DFT results

Compound, Space group, System, Functional, Averaged surface energy E_surf [J/m^2], Azimuthally averaged mean surface stress (tensile > 0) [N/m]
ZnInGeAs₃(0 0 1) slab, Cm, "terminated by a half-occupied layer of Zn, with As beneath", r2SCAN+rVV10, 1.02, 0.6